DFT results

- orthorhombic Ge₂NiPt (Pmc2₁, No. 26): PW91 (remark: doubtful: it includes the strain energy of another functional's geometry) formation energy from the elements -0.31 eV atom⁻¹
- monoclinic AlAsIn₂N₂ (Cm, No. 8): SevenNet-0+D3(BJ) (machine-learned potential) formation energy from the elements -0.16 eV atom⁻¹
- tetragonal Al₄AuCu (I422, No. 97): PBEsol formation energy from the elements -0.21 eV atom⁻¹
- tetragonal Nb₂O₁₂PbSr₄Ti (P4/mmm, No. 123): revPBE (remark: doubtful: it includes the strain energy of another functional's geometry) formation energy from the elements -2.46 eV atom⁻¹